Compound & Symmetry & Functional & avg. Bader charge (Pd) [e] & avg. Bader charge (Rh) [e] & avg. Bader charge (O) [e] \\
\hline
Pd3RhO6 & Cmmm & r2SCAN & 1.24 & 1.36 & -0.85 \\